First-principles data

| Crystal | Space group | System | Theory | Remark | Result |
|---|---|---|---|---|---|
| CuAu-I ordered InGaAs2 | - | migration of the Ag interstitial, an ordered alloy, path: the lowest for long-range travel, charge +1 | r2SCAN meta-GGA | not checked against measurements | migration energy barrier 0.32 eV |
| MoP (molybdenum phosphide) | P-6m2, No. 187 | migration of the Cu interstitial | HSE06 on r2SCAN geometries | not checked against measurements; a hybrid on so coarse a k-mesh is unreliable in a metal | activation energy for migration in the [001] direction 2.17 eV |
| diffusion of the Sc vacancy along the coincidence interface of Al3Sc(111) with N-terminated TiN(111) | - | matched at 1:4 surface cells, rotated by 0°, TiN strained by -3.4% and -3.4% | r2SCAN meta-GGA | this method missed its lab check; an idealized interface | migration barrier Em, [10-1] direction 2.76 eV; migration barrier Em, [-12-1] direction 2.76 eV; lowest-direction migration energy relative to bulk -1.12 eV; migration barrier in the easiest direction minus the bulk's, plus the segregation energy -1.60 eV |
| InGaZnO4 (IGZO) | P2/m, No. 10 | migration of the B interstitial, with its cations ordered, path: the lowest for long-range travel along one line, charge +3 | r2SCAN meta-GGA | not checked against measurements | migration energy barrier 1.42 eV |
| WC | P-6m2 | Cu migration by the vacancy mechanism, on C's site, paired with a vacancy of C | PBEsol on r2SCAN geometries | not checked against measurements; activation energies built on it missed their lab check | activation energy for migration within the (001) plane 2.52 eV; Em (3D), upper bound 5.39 eV; highest transition-state energy among the impurity hops, referenced to the ground-state impurity–vacancy complex 0.66 eV |
| diamond-cubic Ge | Fd-3m | In migration by the interstitial mechanism, path: the lowest for long-range travel, charge +1 | GGA-PBEsol | - | migration energy barrier 1.17 eV |
| bixbyite indium(III) oxide | - | vacancy-mediated C diffusion on the O sublattice, path: the lowest for long-range travel, charge 0 | r2SCAN meta-GGA | depends on the cell's size; not checked against measurements | migration energy barrier 2.01 eV |
| 4H-silicon carbide | - | migration of the Cl interstitial, path: the lowest for long-range travel within one plane, charge -1 | GGA-PBEsol | not checked against measurements | migration energy barrier 1.14 eV |
| IrSi (iridium monosilicide) | Pnma, No. 62 | point defect Va_Ir | GGA-PBEsol | the same calculation in r2SCAN missed its lab check on diffusion in compounds; the perfect crystal would probably distort at 0 K; a lower path may exist; the crystal distorts easily, so it may depend on the cell | migration energy along a 2.71 eV; migration energy along the b axis 2.91 eV; c-axis migration barrier 2.91 eV |
| CoSi | P213 | Co-Si divacancy | r2SCAN meta-GGA | this method missed its lab check on diffusion in compounds; a lower path may exist; uses lower magnetic states in which it wasn't relaxed | migration energy barrier 1.37 eV; activation enthalpy of diffusion, ΔHf + ΔHm, at stoichiometry and 300 °C 3.77 eV |
| NiAl (nickel monoaluminide) | Pm-3m, No. 221 | vacancy-assisted Co migration, on Ni's site, paired with a vacancy of Ni | RPBE on r2SCAN geometries | not checked against measurements; an upper bound; activation energies built on it missed their lab check | 3D migration barrier 2.83 eV; highest transition-state energy among the impurity hops, referenced to the ground-state impurity–vacancy complex 2.75 eV |
| VN (vanadium mononitride) | P-6m2, No. 187 | vacancy-assisted Co migration, on N's site, paired with a vacancy of N | HSE06 on r2SCAN geometries | not checked against measurements; an upper bound; a lower path may be missing; a hybrid on so coarse a k-mesh is unreliable in a metal; activation energies built on it missed their lab check | activation energy for migration within the (001) plane 3.65 eV |
| diffusion of the Si self-interstitial along the coincidence interface of tetragonal MoSi2(110) with N-terminated WC-type TaN(0001) | - | matched at 4:9 surface cells, rotated by 0.1°, TaN strained by 2.8% and 2.5% | GGA-PBEsol | the same calculation in r2SCAN missed its lab check; an idealized interface | migration barrier Em, [-111] direction 1.18 eV; in-plane diffusion barrier ⊥ [-111] 1.18 eV; lowest-direction migration energy relative to bulk 0.77 eV; migration barrier in the easiest direction minus the bulk's, plus the segregation energy -5.75 eV |
| La vacancy on Al/La-terminated C15 Al2La(111) | - | top atoms shifted to the lowest form found in the cut's own cell | RPBE | the same calculation in r2SCAN missed its lab check on pure metals' adatoms; a lower form of the defect may exist | migration energy barrier 1.35 eV; diffusion activation energy including the defect formation energy, for the stoichiometric crystal at 300 °C 2.95 eV |
| Al3Y | P63/mmc | Al on Y's site paired with one Y vacancy | r2SCAN meta-GGA | this method missed its lab check on diffusion in compounds | migration barrier perpendicular to the c axis 3.32 eV; activation enthalpy of diffusion perpendicular to c, ΔHf + ΔHm, at stoichiometry and 300 °C 6.51 eV; c-axis migration barrier 3.21 eV; Ea of diffusion along [001], formation energy included, stoichiometric material at 300 °C 6.40 eV |
| theta-Al2O3 | C2/m | Cu migration by the interstitial mechanism, path: the lowest for long-range travel along one line, charge +1 | GGA-PBEsol | not checked against measurements | migration energy barrier 0.09 eV; migration volume (positive if pressure raises the barrier) -0.4 Å^3; slope of migration energy vs. tensile biaxial strain in the (001) plane 9 meV/%; change in migration barrier per unit tensile strain, uniaxial stress along [100] -3 meV/% |
| monoclinic ZrO2 | P21/c | N migration by the vacancy mechanism, path: the lowest for long-range travel within one plane, on O's site, paired with a vacancy of O, charge +1 | HSE06 hybrid DFT | not checked against measurements | migration energy barrier 2.23 eV |
| CaF2 (calcium fluoride) | Fm-3m, No. 225 | vacancy-mediated Cl diffusion on the F sublattice, path: the lowest for long-range travel, charge +1 | GGA-PBEsol | not checked against measurements | migration energy barrier 0.45 eV; migration volume (positive if pressure raises the barrier) 3.9 Å^3; biaxial strain sensitivity of the activation energy for migration, (001) plane, tension positive, signed minimum over orientations -49 meV/%; strain derivative of the migration barrier for biaxial strain in the (001) plane (tensile positive), maximum over orientations -1 meV/%; smallest signed change in migration barrier per unit tensile strain over all orientations, uniaxial stress along [110] -55 meV/%; largest (most positive) strain coefficient of the migration energy among orientations, under uniaxial tension along [110] 30 meV/% |
| Nb4N3 | I4/mmm, No. 139 | vacancy-assisted Ru migration, on Nb's site, paired with a vacancy of Nb | RPBE on r2SCAN geometries | not checked against measurements; activation energies built on it missed their lab check | activation energy for migration within the (001) plane 3.03 eV; Em (3D), upper bound 3.66 eV; highest transition-state energy among the impurity hops, referenced to the ground-state impurity–vacancy complex 2.26 eV |
| the Nb adatom on Al-terminated D022 Al3Nb(110) | - | ideal cut, lowest-energy termination | GGA-PBEsol | the same calculation in r2SCAN missed its lab check on pure metals' adatoms; its lowest form is Nb on Al's site plus Al adatom | hopping barrier along [-110] 1.14 eV; ΔEf + ΔEm for diffusive transport along [-110], stoichiometric crystal at 300 °C 3.23 eV; barrier height for diffusion in the [-110] direction (lowest metastable state on the path taken as zero) 0.56 eV; hopping barrier across [-110] 1.51 eV; effective diffusion barrier across [-110], formation energy plus migration barrier, stoichiometric crystal at 300 °C 3.60 eV; ΔE_mig (⊥ [-110], relative to lowest metastable state on path) 0.93 eV |
| HfN (hafnium mononitride) | Fm-3m, No. 225 | vacancy-assisted Ru migration, on Hf's site, paired with a vacancy of Hf | RPBE on r2SCAN geometries | not checked against measurements; a lower path may be missing; activation energies built on it missed their lab check | 3D migration barrier 2.48 eV; highest transition-state energy among the impurity hops, referenced to the ground-state impurity–vacancy complex 2.48 eV |
| Hf vacancy on Al-terminated D022 Al3Hf(112) | - | top atoms shifted to the lowest form found in the cut's own cell | r2SCAN meta-GGA | this method missed its lab check on pure metals' adatoms; may not be converged with the cell's size | hopping barrier along [11-1] 4.87 eV; ΔEf + ΔEm for diffusive transport along [11-1], stoichiometric crystal at 300 °C 5.14 eV |
| CaF2-type cobalt disilicide | - | vacancy-mediated Au diffusion on the Co sublattice, path: the lowest for long-range travel | RPBE | not checked against measurements | migration energy barrier 2.14 eV; migration volume (positive if pressure raises the barrier) 5.1 Å^3; biaxial strain sensitivity of the activation energy for migration, (001) plane, tension positive, signed minimum over orientations -73 meV/%; strain derivative of the migration barrier for biaxial strain in the (001) plane (tensile positive), maximum over orientations 22 meV/%; smallest signed change in migration barrier per unit tensile strain over all orientations, uniaxial stress along [100] -52 meV/%; largest (most positive) strain coefficient of the migration energy among orientations, under uniaxial tension along [100] 7 meV/% |
| ScSi (scandium monosilicide) | Cmcm, No. 63 | V_Sc-V_Si divacancy | r2SCAN meta-GGA | this method missed its lab check on diffusion in compounds; uses lower magnetic states in which it wasn't relaxed | c-axis migration barrier 1.39 eV; Ea of diffusion along [001], formation energy included, stoichiometric material at 300 °C 4.80 eV |